With HISS, we obtain for LaO₂ScSe₂ (No. 41) (remark: doubtful) a hole mass (harmonic mean over directions) of 0.454 m_e.

Calculations on ordered MgSn₀.₅Si₀.₅P₂ (No. 82) with PBEsol+D3 yield a hole mass (harmonic mean over directions) of 0.434 m_e.